According to HSE, a neutral Bi vacancy defect (v_Bi) in a sheet of RhBiBr6 (32-atom cell) has a calculated maximum bandgap in the neighbourhood of the Fermi energy of 1.505 eV, a calculated occupied-unoccupied gap of 1.103 eV, a cell spin magnetic moment of 3 μB and a maximum atom-resolved spin moment of 0.349 μB.
At the HSE level, MoCaBa2O6(010) surface (C2/m, no. 12) (5.9 Å film) shows an electron affinity of 1.86 eV.